Calculated properties

| compound | space group | case | method | remark | result |
|---|---|---|---|---|---|
| hydroxylated α-cristobalite SiO2(101) (single silanols, 4.9 OH/nm²) | - | band of the Si-O stretch of OH bonded to Si (mixed with the bend of OH bonded to Si; one mode per cell) at the reacting site after the step Hf-O-H* + SiH3(NiPr2) → Hf-O-SiH3* + HNiPr2 (earlier: HfCl4 binds at O-H and loses Cl as HCl, then H2O replaces the grafted group's Cl with OH, releasing HCl (three times)), cell area 1.6 nm² | rev-vdW-DF2 | such values missed their lab check in r2SCAN+rVV10; the product may have lower forms | harmonic vibrational wavenumber ν̃ 902 cm⁻¹ |
| β-silicon nitride | P63/m, hexagonal | defect pair of the N vacancy and a Ti substitutional on Si, charge -2, spin 1/2, on the N site with 3 Si at a mean 1.74 Å, about Cs symmetry, nucleus: Si with 4 N at 1.67 to 1.76 Å, 3.2 Å from the atom with the most spin, mean of 2 alike | r²SCAN on HSE06 geometries | - | spin-up minus spin-down electron count in the atom's Voronoi cell 0.001 electrons |
| the aqueous cleavage of the Sn-O bond of Sn(OH)3-OSn(OH)3 (a cluster model of SnO2) by HCl | - | 3 further explicit waters, etchant at 1 mol/L, its parts already together, a path on which the metal first binds the new group | B3LYP-D4/C-PCM | this method missed its lab check; the metal has fewer neighbors than in many solids, so may react far more easily than its film; the metal may hold too few waters; ωB97M-V's barriers on metals are below measured ones; forms with a further bridge, which can be much lower, were left out | free energy rise between the two structures that determine the ωB97M-V barrier (25 °C) 44.7 kJ/mol |
| reaction WCp2* + O* → W(cyclo[CCHCHCHCH])(Cp)* + OH* on W(110) | - | - | harmonic transition-state theory on RPBE//rev-vdW-DF2 | - | lg(kf/s⁻¹) at 200 °C, site-normalised, unit coverages -5.4; lg(kf/s⁻¹) at 300 °C, site-normalised, unit coverages -2.3; lg(kf/s⁻¹) at 400 °C, site-normalised, unit coverages -0.1; common logarithm of the rate constant of the back reaction in s⁻¹ per site, at 300 °C and unit coverages 1.6 |
| gas-phase electron-impact dissociative ionization Y(SH) + e⁻ → SH⁺ + Y + 2e⁻ | - | - | PBE0-D3(BJ)//ωB97X-D3(BJ) | not checked against measurements; an atom's spin-orbit lowering may be too small | thermochemical threshold Eth(0 K) 14.16 eV |
| amorphous In-Ga-Zn oxide (In:Ga:Zn = 3:1:1) | - | In atom (bonded to 5 O at 2.09 to 2.18 Å), defect-free, quenched sample 3 | r²SCAN with semicore states | such values missed their lab check, which had only other elements; a learned potential made the glass | ¹¹⁵In C_Q 154 MHz |
| C11b MoSi2(110) / Si-terminated fluorite NiSi2(111) junction | - | listed bottom to top, 3:4 surface-cell match, strain ≤ 1.5%, close-packed rows parallel | PBEsol | the same calculation in r2SCAN missed its lab check; an idealized interface; a lower structure may exist | work of adhesion (W_adh) between the lower MoSi2 slab and the upper NiSi2 slab 2.39 J/m² |
| gaseous In(NCO) | - | name: (isocyanato)indium | ωB97X-D3(BJ) | - | q_Hirshfeld(In) 0.46 e; Hirshfeld charge on the isocyanato ligand -0.45 e |
| amorphous In-Ga-Zn oxide (In:Ga:Zn = 1:2:1) | - | O atom (bonded to 1 In and 2 Ga; 2.49 Å from the defect) at interstitial H (charge -1; as a hydroxyl; nearest metals Zn at 2.3 Å, Ga at 2.4 Å, Zn at 2.9 Å, In at 2.9 Å and Ga at 3.0 Å) | r²SCAN | not checked against measurements; a learned potential made the glass; metals trap two of the electrons, and in HSE06 such forms are almost never as stable as charge +1; includes a lasting rearrangement of the glass; without the cell's charged background, about 0.2 eV higher per unit of positive charge; with the core hole its sign may differ | ΔEB(O 1s, initial state) with respect to the pristine-film O average -0.22 eV; ΔEB(O 1s, initial state) with respect to the same site in the defect-free cell -0.24 eV |
| beta-gallium oxide | C2/m, monoclinic | Rh substitutional on Ga, ground-state structure at each charge state q | r²SCAN | not checked against measurements | relaxation volume of the defect with charge +2, electron chemical potential at the VBM 2.1 Å³; relaxation volume in charge state +2 with the Fermi level at the conduction band minimum 16.5 Å³ |
| the reaction Ir(PF3)3* → Ir(PF3)2* + PF3* on Si-terminated IrSi(011) (axes b < a < c) | - | - | optB88-vdW//rev-vdW-DF2 | this method puts whole depositions too far uphill | ΔEr (each adsorbed species calculated separately) -0.54 eV |
| t-phase ZrO2 (P42/nmc) with 6.25% Y (cation-site basis) and 1.56% compensating O vacancies (O-site basis) | - | in-plane lattice fixed to the polar phase's (001) plane at 0% biaxial strain, most stable orientation of this phase, one Zr30Y2O63 special quasirandom structure | PBEsol | not checked against measurements | orientationally averaged ε∞ 5.46 |
| wurtzite-structure GaN with 8.33% of its cation sites occupied by Gd | - | (0001) film, -1% biaxial strain, Ga44Gd4N48 SQS cell, homogeneous polarization switching via the h-BN-like structure | PBEsol | not checked against measurements | ferroelectric switching barrier 528.5 meV per formula unit; energy difference between the reversed and initial states at fixed dopant positions 0.4 meV per formula unit |
| gadolinium and niobium co-doped ZrO2, monoclinic P21/c polymorph, 6.25% and 6.25% of cation sites respectively | - | fully relaxed Zr28Gd2Nb2O64 supercell, one special quasi-random structure | r²SCAN+rVV10 | not checked against measurements | energy referenced to the polar Pca21 structure -24.8 meV per formula unit |
| interstitial Ca in amorphous InGaZnO4 | - | charge state +2, EF at midgap, averaged over the lowest-energy site of each cell | PBEsol on r²SCAN geometries | not checked against measurements; a learned potential made the glass | E_sol vs. bulk Ca -6.04 eV; incorporation energy relative to an isolated Ca atom -8.14 eV |
| Be-doped rocksalt AlN with 6.25% cation substitution and charge-compensating vacancies on 2.08% of the nitrogen sites | - | fully relaxed Al45Be3N47 supercell, one special quasi-random structure | r²SCAN+rVV10 | the same calculation in HSE06 missed its lab check | computed bandgap (counting any defect levels) 1.80 eV |